Simulation summary

- Zr6PdBi2 (P31m), neutral Zr vacancy (14-fold site), 27 atoms per supercell, pure elements as reference: r²SCAN E_form 2.5 eV
- CoGa2Al6 (P31m), neutral Al antisite on the Ga site, 54 atoms per supercell, pure elements as reference: SevenNet-l3i5 (machine-learned potential) E_form 0.2 eV
- HfCu4Al (F-43m), neutral Cu antisite on the Hf site, 48 atoms per supercell, pure elements as reference: DFT-LDA (remark: doubtful: it includes the strain energy of another functional's geometry) E_form 0.6 eV
- BaH4O2Br2 (C2/c), neutral O vacancy, 36 atoms per supercell, pure elements as reference: DFT-LDA (remark: doubtful: it includes the strain energy of another functional's geometry) E_form 4.3 eV